Simulation summary

| compound | symmetry | theory | result |
|---|---|---|---|
| orthorhombic B2CoSc | No. 62 | r2SCAN | NN B–B separation 1.68 angstrom; shortest Co–B bond length 2.09 angstrom; shortest Sc–B bond length 2.44 angstrom |
| Ti2AuO | Cmcm | r2SCAN | shortest Ti–O bond length 2.11 angstrom; shortest Ti–Au bond length 2.68 angstrom |
| hexagonal Cu2SnTi | No. 194 | r2SCAN | NN Cu–Cu separation 2.39 angstrom; shortest Cu–Sn bond length 2.57 angstrom; shortest Cu–Ti bond length 2.72 angstrom |
| monoclinic Ga2I3 | No. 14 | r²SCAN+rVV10 | NN Ga–Ga separation 2.38 angstrom; shortest Ga–I bond length 2.60 angstrom |
| monoclinic NpO6V2 | No. 12 | r²SCAN+U | shortest V–O bond length 1.85 angstrom; shortest Np–O bond length 2.24 angstrom |
| orthorhombic GaMg2 | No. 62 | r2SCAN | shortest Mg–Ga bond length 2.70 angstrom |
| rhombohedral CeO4Pu | No. 166 | r²SCAN+U | shortest Pu–O bond length 2.34 angstrom; shortest Ce–O bond length 2.35 angstrom |
| La6Ga5Al | Immm | r2SCAN | shortest La–Ga bond length 3.25 angstrom; shortest La–Al bond length 3.29 angstrom |